Formula	Space group	System	Functional	Remark	Result
hydroxylated monoclinic HfO2(001), with 7.6 bridging OH per nm², after replacing 5.7 OH per nm² by Cl	-	reaction OH(surface) + HCl(g) → Cl(surface) + H2O(g), 1.05 nm² cell	RPBE//r²SCAN+rVV10	not checked against measurements	cumulative average reaction energy up to this coverage, starting from zero 0.06 eV; average reaction energy from 3.8 per nm² to this coverage 0.30 eV
wurtzite GaN	P63mc	Si on Ga's site next to a vacancy of N, net spin 1 μB at charge +1 and 0 μB at charge 0	HISS	the pair isn't bound at some charges	ΔQ (+1/0) 4.70 amu^½ Å; maximum ionic displacement between the +1 and 0 charge states 0.31 Å
Si–N bond cleavage by H$_{3}$PO$_{4}$ together with H$_{3}$O⁺ in the silicon nitride cluster model Si(OH)$_{3}$-NH$_{2}$ in aqueous solution	-	associative mechanism, 3 additional explicit waters, preformed etchant complex at 1 mol/L	ωB97M-V/SMD//B3LYP-D4	this method missed its lab check; ωB97M-V's Si-N barriers are far below those from measured etch rates	Δ‡G at 25 °C (greatest increase from the reactants or any preceding local minimum) 23.4 kJ mol⁻¹; lg(k/s⁻¹) per bond from Eyring theory at 25 °C and c(preassociated etchant) = 1 mol/L 8.7
Zr5Pb3Te	P63/mcm	r2SCAN structure	LAK	-	areal ballistic conductance for transport normal to the (0001) plane 0.207 ×10¹⁵ S/m²; areal ballistic conductance for transport normal to the (10-10) plane 0.143 ×10¹⁵ S/m²; areal ballistic conductance for transport normal to the (11-20) plane 0.144 ×10¹⁵ S/m²; areal ballistic conductance for transport normal to the (10-11) plane 0.188 ×10¹⁵ S/m²
amorphous phase of In-Ga-Zn-O with 2:1:2 cation stoichiometry	-	O atom (bonded to 1 In and 3 Zn; 3.73 Å from the defect) at interstitial H (charge -1; as H on metal; nearest metals In at 1.9 Å, In at 2.0 Å, Zn at 3.1 Å, Zn at 3.2 Å and In at 3.3 Å)	HSE06 on r²SCAN geometries	such values missed their lab check; a learned potential made the glass; the structure isn't a minimum in HSE06; usually not the lowest form at this charge	¹⁷O quadrupole coupling constant (C_Q) -3.28 MHz
Pca2_1 HfO$_{2}$ with 12.5 cat.% Al clustered on adjacent cation sites and compensating V_O on 3.12% of O sites	-	zero stress, Hf$_{28}$Al$_{4}$O$_{62}$ supercell, single domain, axis 1 ∥ long axis, axis 3 ∥ P (fluorite reference)	DFT (PBEsol)	not checked against measurements	piezoelectric charge constant d33 -3.0 pm/V; piezoelectric charge constant d31 -3.6 pm/V; piezoelectric charge constant d32 -0.8 pm/V; piezoelectric charge constant d15 -4.2 pm/V; piezoelectric charge constant d24 5.8 pm/V; effective piezoelectric coefficient d33,f of a clamped film along c -4.18 pm/V
OH-passivated 4H-SiC(0001) (one Si–OH bond per topmost Si)	-	MoCl5 adsorbed, simulation cell cross-section 0.98 nm²	transition-state theory on HSE06-D3(BJ)//r²SCAN+rVV10	not checked against measurements; on the hexagonally stacked one of this polytype's two terraces	log10 of the first-order rate constant for molecular desorption in s⁻¹ at 150 °C 10.9; log10 of the first-order rate constant for molecular desorption in s⁻¹ at 250 °C 12.0; log10 of the first-order rate constant for molecular desorption in s⁻¹ at 350 °C 12.8
S in place of one Co atom in the top plane of the ferromagnetic Co(0001) surface	-	-	RPBE on rescaled rev-vdW-DF2 geometries	the same calculation in rev-vdW-DF2 missed its lab check on pure metals	E$_{f}$(S_Co) referenced to H$_{2}$S(g) − H$_{2}$(g) and to FM bulk Co -0.60 eV; solute segregation energy (zero at the corresponding site 4.0 Å deep, negative where this site is more stable) -1.76 eV
amorphous phase of In-Ga-Zn-O with 4:2:3 cation stoichiometry	-	O atom (bonded to 2 In and 1 Ga; 2.62 Å from the defect) at an O vacancy holding two H (charge +2; as one H on metal and a hydroxyl; the missing O was bonded to 3 In; nearest metals In at 2.1 Å, In at 2.5 Å, Zn at 2.8 Å, In at 2.9 Å and Zn at 3.4 Å)	r2SCAN meta-GGA	such values missed their lab check; a learned potential made the glass	¹⁷O quadrupole coupling constant (C_Q) 5.67 MHz; asymmetry η$_{Q}$ of the quadrupole coupling tensor 0.69
2H-aluminum nitride	-	Zr atom occupying an Al lattice site ($\mathrm{Zr_{Al}}$), lowest-energy structure taken separately for each charge	DD-r²SCAN	not checked against measurements	(0/-1) thermodynamic transition level above the valence band edge 5.81 eV; linear pressure coefficient of ε(0/-1) − E$_{VBM}$ 9 meV/GPa; d(E$_{C}$ − E$_{T}$)/dp, 0/-1 level 34 meV/GPa
amorphous Si$_{3}$N$_{4}$ surface with 4.3 NH$_{2}$ nm⁻² and 4.3 NH nm⁻²	-	Hf(NO3)4 adsorbed on a full inhibitor layer of acetylacetone (enol) (bound by Hacac + NH2* → C5H7O2* + NH3; 3.4 per nm²), simulation cell cross-section 1.16 nm²	r²SCAN+rVV10	not checked against measurements; one patch of a glass that a learned potential made; the slab has a lower form	energy of molecular adsorption, with negative values meaning bound -1.66 eV
amorphous indium gallium oxide with an atomic In:Ga ratio of 3:1	-	Ga atom (bonded to 4 O; 3.54 Å from the defect) at interstitial H (charge -1; as H on metal; nearest metals Ga at 1.5 Å, Ga at 3.0 Å, In at 3.0 Å, Ga at 3.1 Å and Ga at 3.2 Å)	r2SCAN meta-GGA	not checked against measurements; a learned potential made the glass; usually not the lowest form at this charge; without the cell's charged background, about 0.2 eV higher per unit of positive charge; with the core hole its sign may differ	initial-state Ga 1s core-level shift (CLS) from the mean Ga binding energy in the defect-free film -0.01 eV; initial-state contribution to the Ga 1s binding energy shift, referenced to the same atom with no defect present -0.03 eV
Ga vacancy with added 3 H near the interface of amorphous SiO2 on amorphous InGaZnO4 (model 2)	-	2.4 angstroms inside the InGaZnO$_{4}$ (amorphous) from interface 1	r2SCAN meta-GGA	one site in one model; a metastable level in HSE06; the glass itself may hold the carrier; includes a wider rearrangement of the stack; an unsure charge correction; the same calculation in HSE06 missed its lab check	thermodynamic charge-state transition energy (+4/+3) measured from the valence band top of amorphous InGaZnO$_{4}$ 0.44 eV; thermodynamic charge-state transition energy (+3/+2) measured from the valence band top of amorphous InGaZnO$_{4}$ 0.04 eV
Pt$_{7}$Cu	Fm-3m	-	HSE06 hybrid DFT	not checked against measurements; this method has a lower state, which isn't used	ρ₀λ product (constant mean free path approximation) 5.58 ×10⁻¹⁶ Ω m²
reaction dmap* → CH3N(CH3)CH2CH(CH2)O* + H* on Al-terminated θ-CuAl2(001)	-	dmap: 1-dimethylamino-2-propoxide	RPBE//rev-vdW-DF2	not checked against measurements; the surface itself rearranges	ΔE$_{rxn}$ (species adsorbed separately) 0.32 eV
bimolecular oxidative-addition reaction between RhCl(PF3)2(g) and SiH4(g) producing RhH(SiH3)Cl(PF3)2(g)	-	-	PW6B95-D3(BJ)//ωB97X-D3(BJ)	the same calculation in ωB97M-V missed its lab check on transition metals' reaction enthalpies	ΔH$_{r}$(T = 298 K) -77.5 kJ mol⁻¹
amorphous Ta2O5 with 4.7 OH per nm²	-	HfCl4 adsorbed on a full inhibitor layer of aniline (bound by aniline + OH* → C6H6N* + H2O; 3.9 per nm²), 1.27 nm² cell	ωB97M-V//r²SCAN+rVV10	not checked against measurements; one patch of a glass that a learned potential made; the slab has a lower form	energy of molecular adsorption, with negative values meaning bound -0.67 eV
wurtzite-structure AlN with an overall cation-site Sc fraction of 50% and the dopants filling adjacent cation layers along c in turn	-	Al$_{24}$Sc$_{24}$N$_{48}$ supercell, cell relaxed to zero stress, no domain walls	r²SCAN+rVV10	-	elastic stiffness constant C$_{11}$ 282 GPa; elastic stiffness constant C$_{12}$ 120 GPa; elastic stiffness constant C$_{13}$ 132 GPa; elastic stiffness constant C$_{33}$ 226 GPa; elastic stiffness constant C$_{44}$ 67 GPa
an O vacancy with added F near the interface of amorphous Al2O3 on bixbyite In2O3(001)	-	2.4 Å into the bixbyite In2O3 from interface 1	HISS	one site in one model; shallow levels aren't counted	charge state stable throughout the bixbyite In$_{2}$O$_{3}$ bandgap 1 e
reaction SeCl$_{3}$(g) → SeCl$_{2}$(g) + Cl(g)	-	-	ωB97M-V//ωB97X-D3(BJ)	not checked against measurements	energy required to break the bond at T = 0 K 1.01 eV
the reaction Al(C2H5)F2* → AlF2* + C2H5* on Al/Ir-terminated IrAl(110)	-	-	r²SCAN+rVV10//rev-vdW-DF2	this method puts whole depositions too far uphill	ΔE$_{rxn}$ (species adsorbed separately) -0.24 eV
trigonal Te	P3121	interstitial Cu	HSE06 + a hydrogenic model with r²SCAN's band mass	an unsure finite-size correction; a lower state may be missing; spin-orbit coupling matters here, and is left out; less sure for a partly filled d or f shell; this method missed its lab check	(+1/0) thermodynamic transition level above the valence band edge 0.72 eV; (+1/0) thermodynamic transition level below the conduction band edge 0.00 eV
hydrogen interstitial in a-InGaZnO$_{4}$	-	total charge +1, hydroxyl with metal–O distances 1.96 Å (Ga), 2.12 Å (Zn), 2.40 Å (In), H lying 1.8 Å from the nearest other O	r2SCAN meta-GGA	a learned potential made the glass; this method's wavenumbers just missed their lab check	harmonic ν(O-H) 3152 cm^-1; length of the O–H bond 0.996 Å; net atomic charge of H from Bader analysis 0.62 e
isolated system of one neutral scandium atom and one neutral lead atom	-	zero of energy at infinitely separated atoms, lowest electronic state obtained	scalar-relativistic Hartree-Fock	not checked against measurements; lacks spin-orbit coupling, which matters here	interatomic potential at 1.6 Å 22.48 eV; interatomic potential at 1.8 Å 11.22 eV; interatomic potential at 2 Å 5.682 eV; interatomic potential at 2.2 Å 2.218 eV; interatomic potential at 2.4 Å 0.444 eV; interatomic potential at 2.6 Å -0.405 eV
Ti$_{2}$N (dititanium nitride)	P4$_{2}$/mnm	vacancy-mediated Ru diffusion, on the Ti sublattice, in a pair with one Ti vacancy	optB86b-vdW on r²SCAN geometries	not checked against measurements	vacancy–solute binding energy, positive for attraction 0.45 eV
bare α-quartz SiO2(0001), closed by siloxane bridges	-	recoil ejection of Si from the surface, T = 0 K, cell area A = 1.44 nm², E$_{recoil}$ = 26.31 eV, outward and ⊥ surface, Si bound to 4 substrate O atoms, height −0.63 Å relative to the topmost atom, single trajectory	r²SCAN molecular dynamics	-	kinetic energy of the silicon atom's motion normal to the surface at 4.09 fs into the trajectory 23.31 eV; kinetic energy of the silicon atom's motion normal to the surface at 8.5 fs into the trajectory 20.41 eV; kinetic energy of the silicon atom's motion normal to the surface at 12.36 fs into the trajectory 18.29 eV; kinetic energy of the silicon atom's motion normal to the surface at 17.46 fs into the trajectory 13.69 eV; kinetic energy of the silicon atom's motion normal to the surface at 23.36 fs into the trajectory 10.01 eV; kinetic energy of the silicon atom's motion normal to the surface at 29.18 fs into the trajectory 6.94 eV
reaction of CH$_{3}$C(O)OOH with SiHF$_{2}$(GeH$_{3}$) in water to give CH$_{3}$COOH and SiHF$_{2}$(OGeH$_{3}$)	-	non-ionized species at 1 mol·L⁻¹ in pure water, solvent not modeled explicitly	PBE0-D3(BJ)/SMD//B3LYP-D4	checked against only a few measurements	ΔG at 25 °C -460.5 kJ mol⁻¹
[TiO(H$_{2}$O)$_{5}$]²⁺(aq) + C$_{2}$H$_{4}$O$_{2}$(aq) ⇌ [TiO(C$_{2}$H$_{4}$O$_{2}$)(H$_{2}$O)$_{4}$]²⁺(aq) + H$_{2}$O	-	ligand, in any protonation state: acetate	PBE0-D3(BJ)/SMD//B3LYP-D4 with 12 explicit outer waters	not checked against measurements, and ωB97M-V/SMD's mean absolute error on binding constants is 1.8 log units	log_10 K (25 °C) -0.8
C	Fd-3m	interstitial B, in its lowest form at each charge	r2SCAN meta-GGA	-	lowest principal value of the elastic dipole tensor for q = +1, E$_{F}$ = E$_{VBM}$ (positive = expansive) 16.9 eV; intermediate principal value of the force dipole tensor (elastic dipole, positive for dilation of the crystal) in the +1 charge state, E$_{F}$ at the valence band top 26.9 eV; highest principal component of the elastic dipole tensor, P$_{max}$ (charge state +1, Fermi level at the valence band maximum, positive for expansion of the host) 50.9 eV
[Cu(S$_{2}$O$_{3}$)(H$_{2}$O)$_{3}$] (solvent: water)	-	square pyramidal, doublet, ligand bound by 1 S and 1 sulfuryl O; ligand, in any protonation state: thiosulfate	ωB97M-V/SMD//B3LYP-D4 with no outer waters	-	ε$_{HOMO}$ -9.052 eV; lowest virtual orbital energy ε$_{L}$ (possibly a diffuse state) -1.122 eV; solvation free energy (continuum model) -231.1 kJ mol⁻¹; μ 21.37 D
sapphire (aluminum oxide)	-	Pb atom occupying an Al lattice site ($\mathrm{Pb_{Al}}$), charge state +1, free-carrier scattering neglected, defect concentration 1 × 10²⁰ cm⁻³	HSE06 (partly with r²SCAN force constants) + T-matrix and Boltzmann transport	the same calculation in r2SCAN missed its lab check on dopants that give free carriers	mean phonon-defect scattering rate τ⁻¹ at 2 THz from the mass perturbation V$_{M}$ alone 6.4 ns⁻¹; mean phonon-defect scattering rate τ⁻¹ at 3 THz from the mass perturbation V$_{M}$ alone 140 ns⁻¹; mean phonon-defect scattering rate τ⁻¹ at 4 THz from the mass perturbation V$_{M}$ alone 490 ns⁻¹; mean phonon-defect scattering rate τ⁻¹ at 6 THz from the mass perturbation V$_{M}$ alone 75 ns⁻¹; mean phonon-defect scattering rate τ⁻¹ at 8 THz from the mass perturbation V$_{M}$ alone 67 ns⁻¹; mean phonon-defect scattering rate τ⁻¹ at 12 THz from the mass perturbation V$_{M}$ alone 42 ns⁻¹
the gas-phase reaction Si(vinyl)4 → Si(vinyl)3 + vinyl	-	-	CCSD(T)//PBE0-D3(BJ)	not checked against measurements	BDE at 298 K 402.0 kJ mol⁻¹